{"formula": "In3Ga5P2As6", "sg": "R3m", "case": "at 3 GPa", "xc": "DFT-r2SCAN", "change in volume [%]": -3.967}
{"formula": "Zn5Cu4", "sg": "I4/mmm", "case": "at 8 GPa", "xc": "DFT-r2SCAN", "change in volume [%]": -5.296}
{"formula": "ThCr2Si2-type LaCo2P2", "case": "at 4 GPa", "xc": "DFT-r2SCAN", "change in volume [%]": -3.126}
{"formula": "Tl2CdZnF6", "sg": "P4/mmm", "case": "at 2 GPa", "xc": "DFT-r2SCAN", "change in volume [%]": -2.484}
{"formula": "MgCu2GeTe4", "sg": "I-42m", "case": "at 2 GPa", "xc": "DFT-r2SCAN", "change in volume [%]": -3.598}
{"formula": "MoN2 (molybdenum dinitride)", "sg": "P-6m2", "case": "at 5 GPa", "xc": "DFT-r2SCAN", "change in volume [%]": -1.437}
{"formula": "In3Al2AsSb4", "sg": "R3m", "case": "at 1.5 GPa", "xc": "DFT-r2SCAN", "change in volume [%]": -2.778}
{"formula": "GaAl2Sb3", "sg": "I-4m2", "case": "at 0.5 GPa", "xc": "DFT-r2SCAN", "change in volume [%]": -0.886}
{"formula": "Mg4RhAg", "sg": "P4/mmm", "case": "at 4.5 GPa", "xc": "DFT-r2SCAN", "change in volume [%]": -5.864}
{"formula": "SnZnSe2", "sg": "R3m", "case": "at 4 GPa", "xc": "r2SCAN+D3(BJ)", "change in volume [%]": -10.10}
{"formula": "TiCoSi", "sg": "P4/nmm", "case": "at 15 GPa", "xc": "DFT-r2SCAN", "change in volume [%]": -6.803}
{"formula": "ordered Mg0.5Cd0.5S", "sg": "R3m", "case": "at 6 GPa", "xc": "DFT-r2SCAN", "change in volume [%]": -7.977}